formula & symmetry & case & method & remark & result \\
\hline
diffusion of the pair of substitutional Sn and a vacancy on Si sites in bulk C54 TiSi2 & - & - & GGA-PBEsol & not checked against measurements & diffusion barrier 0.93 eV \\
niobium trialuminide (NbAl3) & I4/mmm, #139 & vacancy-mediated migration of Ni, on Al's site, paired with a vacancy of Al & PBEsol on r2SCAN geometries & not checked against measurements; activation energies built on it missed their lab check & activation energy for migration within the (001) plane 1.81 eV; upper bound on the migration barrier for three-dimensional diffusion 1.82 eV; E_saddle,max (solute hops) − E_min (solute–vacancy pair) 1.81 eV \\
diffusion of the pair of substitutional P and a vacancy on Al sites along the Σ3 (111)[1-10] symmetric tilt grain boundary in CsCl-type IrAl & - & - & r²SCAN & not checked against measurements & migration barrier along [1-10] 1.81 eV; migration barrier along [11-2] 1.81 eV; lowest-direction migration energy relative to bulk -0.82 eV; migration barrier in the easiest direction minus the bulk's, plus the segregation energy -1.46 eV \\
diffusion of the pair of substitutional Sb and a vacancy on Si sites along the coincidence interface of C54 TiSi2(001) with Si-terminated 3C-SiC(111) & - & matched at 3:7 surface cells, rotated by 10.7°, SiC strained by 1.6% and 1%, with a the shortest axis and c the longest & r²SCAN & this method missed its lab check; an idealized interface & migration barrier along [110] 1.91 eV; migration barrier in the plane, perpendicular to [110] 1.91 eV; lowest-direction migration energy relative to bulk 1.02 eV; migration barrier in the easiest direction minus the bulk's, plus the segregation energy -1.06 eV \\